Calculations on the band of the twist of SiH2 bonded to C and Ge (mixed with the rock of CH3 bonded to Si; one mode per cell) at the reacting site after the step SiH3CH3(g) → SiH2CH3* + H* (at neighbouring atoms of two dimers in one row (bare Si and bare Ge)) on (2×1) reconstruction of clean Si(001) (supercell cross-section 2.4 nm²) with r²SCAN+rVV10 (remark: not checked against measurements; the product may have lower forms) yield an infrared intensity (per cell, field normal to the surface) of 0.0 km/mol.

With HISS, we obtain for C_O-H complex near the a-SiO2/a-InGaZnO4 interface (in the amorphous InGaZnO4, 6.4 Å away from interface 2) (remark: one site in one model; the glass itself may hold the carrier; includes a wider rearrangement of the stack; an unsure charge correction; its depth differs with its charge; the same calculation in HSE06 missed its lab check) a transition level above valence band of amorphous InGaZnO4 (+7/+5) of 2.66 eV.

Calculations on the band of the W-Cl stretch of Cl bonded to W (one mode per cell) at the reacting site after the step WCl5 → WCl4* + Cl* on Rh(111) (clean) (supercell cross-section 1.0 nm²) with r²SCAN+rVV10 (remark: not checked against measurements; the product may have lower forms) yield an infrared intensity (per cell, field normal to the surface) of 18 km/mol.

Calculations on an O atom (bonded to 1 Ga and 3 Zn; 3.80 Å from the defect) at interstitial H (charge -1; as a hydroxyl; nearest metals Zn at 2.3 Å, Zn at 2.4 Å, Zn at 2.4 Å, Zn at 2.7 Å and Ga at 2.9 Å) in amorphous oxide of Ga and Zn in the atomic ratio 1:2 with r2SCAN (remark: such values missed their lab check; a learned potential made the glass; it may ionize in a larger cell; metals trap two of the electrons, and in HSE06 such forms are almost never as stable as charge +1; includes a lasting rearrangement of the glass) yield a quadrupole coupling C_Q of ¹⁷O of 5.48 MHz and a field-gradient asymmetry η of 0.64.